DFT-HSE06 predicts that Be at a substitutional site adjacent to S at a substitutional site (BeC–SC) in cubic diamond (C) (charge -1, spin 1/2, about Cs symmetry, nucleus: S with 3 C at 1.70 to 1.78 Å and 1 Be at 1.76 Å, part of the defect and with the most spin) has a ³³S quadrupolar coupling constant CQ of 24.9 MHz, an asymmetry parameter of the electric-field-gradient (EFG) tensor of 0.86, a local spin population from Voronoi analysis of 0.283 electrons, a local s-channel spin population (PAW-sphere projection) of 0.007 electrons, an integrated p spin density inside the atomic PAW sphere of 0.129 electrons and a d-projected spin magnetization within the atom's PAW sphere of 0.087 electrons.
DFT-HSE06 gives S at a substitutional site adjacent to the Ni interstitial (S_{Si}–Ni_{i}) in diamond cubic Si (charge +1, spin 1/2, about C1 symmetry, nucleus: S with 1 Ni at 2.22 Å and 3 Si at 2.29 to 2.49 Å, part of the defect, 2.22 Å from the atom with the most spin) a ³³S quadrupolar coupling constant CQ of 20.0 MHz, an asymmetry parameter of the electric-field-gradient (EFG) tensor of 0.07, a local spin population from Voronoi analysis of 0.062 electrons, a local s-channel spin population (PAW-sphere projection) of 0.031 electrons, an integrated p spin density inside the atomic PAW sphere of 0.017 electrons and a d-projected spin magnetization within the atom's PAW sphere of 0.001 electrons.
DFT-HSE06 gives S substituting for N adjacent to Zr substituting for Al (SN–ZrAl) in wurtzite AlN [P6_3mc] (charge 0, spin 1, about C3v symmetry, nucleus: S with 3 Al at 2.19 Å and 1 Zr at 2.43 Å, part of the defect, 2.43 Å from the atom with the most spin) a ³³S quadrupolar coupling constant CQ of 3.65 MHz, an asymmetry parameter of the electric-field-gradient (EFG) tensor of 0.00, a local spin population from Voronoi analysis of 0.140 electrons, a local s-channel spin population (PAW-sphere projection) of -0.005 electrons, an integrated p spin density inside the atomic PAW sphere of -0.017 electrons and a d-projected spin magnetization within the atom's PAW sphere of 0.041 electrons.